Computed values

Q: What does hybrid DFT (HSE06) give for a S_Si-Al_Si pair in Si (charge 0, spin 1/2, about Cs symmetry, nucleus: Si with 4 Si at 2.35 to 2.36 Å, 3.66 Å from the atom with the most spin)?
A: The N↑ − N↓ in the atom's Voronoi cell is 0.021 electrons, the net s-electron spin within the atom's projector augmented-wave sphere is 0.002 electrons, the local p-channel spin population (PAW-sphere projection) is 0.002 electrons and the Nd↑ − Nd↓ in the atom's PAW sphere is 0.002 electrons.